L11 PtCu in R-3m, no. 166, under biaxial strain of -0.5% in the (0001) plane; r2SCAN meta-GGA; out-of-plane strain normal to (0001) 0.435 %